Computed values

According to perturbation theory (r2SCAN+U), Cu2HgO2 (space group P4_12_12, no. 92) (temperature: 600, bands: hse06, carriers: holes, doping: 19) has an ε_∞ used in AMSET of 7.1.

According to perturbation theory (r2SCAN), PbSnS2 (space group P2_1/c, no. 14) (temperature: 600, bands: hse06, carriers: electrons, doping: 19) has an ε_∞ used in AMSET of 11.6.

According to perturbation theory (r2SCAN), Se8S (space group C2, no. 5) has an ε_∞ used in AMSET of 9.9.

At the perturbation theory (r2SCAN) level, ZrPtSn (space group F-43m, no. 216) (temperature: 900, bands: hse06, carriers: holes, doping: 19) shows an ε_∞ used in AMSET of 15.6.

According to perturbation theory (r2SCAN), Cd3Se2S (space group Cc) has an ε_∞ used in AMSET of 6.2.

According to perturbation theory (r2SCAN), BaNiC2 (space group P4_1, no. 76) (temperature: 600, bands: hse06, carriers: electrons, doping: 19) has an ε_∞ used in AMSET of 10.7.

At the perturbation theory (r2SCAN) level, InGa4AlN6 (space group Pmm2, no. 25) (temperature: 300, bands: hse06, carriers: holes, doping: 19) shows an ε_∞ used in AMSET of 5.6.

According to perturbation theory (r2SCAN), SnGe4Te5 (space group R3m, no. 160) (temperature: 600, bands: hse06, carriers: electrons, doping: 19) has an ε_∞ used in AMSET of 38.9.

At the perturbation theory (r2SCAN) level, Na2ZnSn4Ge (space group Cc, no. 9) (temperature: 600, bands: hse06, carriers: holes, doping: 19) shows an ε_∞ used in AMSET of 21.1.

According to perturbation theory (r2SCAN), Cd2SbAs (space group Pca2_1, no. 29) has an ε_∞ used in AMSET of 19.7.

At the perturbation theory (r2SCAN) level, AgAuSiSe3 (space group Cc) (temperature: 600, bands: hse06, carriers: electrons, doping: 19) shows an ε_∞ used in AMSET of 8.0.

At the perturbation theory (r2SCAN) level, Ca7Sn2Bi2 (space group R-3m) (temperature: 900, bands: hse06, carriers: holes, doping: 19) shows an ε_∞ used in AMSET of 9.4.

According to perturbation theory (r2SCAN), AuSi2P3 (space group Cc) (temperature: 600, bands: hse06, carriers: electrons, doping: 19) has an ε_∞ used in AMSET of 15.6.

According to perturbation theory (r2SCAN), YZr2Ni3InBi2 (space group Imm2, no. 44) (temperature: 900, bands: hse06, carriers: electrons, doping: 19) has an ε_∞ used in AMSET of 21.0.

According to perturbation theory (r2SCAN), Ga3SiAs3 (space group R3, no. 146) (temperature: 300, bands: hse06, carriers: electrons, doping: 18) has an ε_∞ used in AMSET of 12.0.

According to perturbation theory (r2SCAN), sulvanite-type Cu3TaTe4 (temperature: 600, bands: hse06, carriers: holes, doping: 19) has an ε_∞ used in AMSET of 8.4.

At the perturbation theory (r2SCAN) level, Tl2CuCdScTe4 (space group P3m1, no. 156) (temperature: 600, bands: hse06, carriers: holes, doping: 19) shows an ε_∞ used in AMSET of 10.3.

According to perturbation theory (r2SCAN), Ag2CdSiTe4 (space group I-42m, no. 121) (temperature: 600, bands: hse06, carriers: electrons, doping: 19) has an ε_∞ used in AMSET of 9.4.

According to perturbation theory (r2SCAN), Ag3Au3Nb2Te8 (space group R3m, no. 160) (temperature: 300, bands: hse06, carriers: holes, doping: 19) has an ε_∞ used in AMSET of 8.6.

According to perturbation theory (r2SCAN), LiZrPdIn (space group F-43m) (temperature: 600, bands: hse06, carriers: holes, doping: 19) has an ε_∞ used in AMSET of 20.5.

At the perturbation theory (r2SCAN) level, B-V2O5 (space group C2/c) (temperature: 900, bands: hse06, carriers: electrons, doping: 19) shows an ε_∞ used in AMSET of 8.1.

At the perturbation theory (r2SCAN) level, CsGa5Te8 (space group I-4m2) (temperature: 600, bands: hse06, carriers: holes, doping: 19) shows an ε_∞ used in AMSET of 8.3.

According to perturbation theory (r2SCAN), Sn3As4 (space group P-43m, no. 215) (temperature: 900, bands: hse06, carriers: holes, doping: 19) has an ε_∞ used in AMSET of 15.2.

At the perturbation theory (r2SCAN) level, Ag2Au2SiSe4 (space group C2, no. 5) (temperature: 900, bands: hse06, carriers: holes, doping: 19) shows an ε_∞ used in AMSET of 8.7.

At the perturbation theory (r2SCAN) level, BaAc2ZnTe5 (space group I4/mcm, no. 140) (temperature: 900, bands: hse06, carriers: electrons, doping: 19) shows an ε_∞ used in AMSET of 8.0.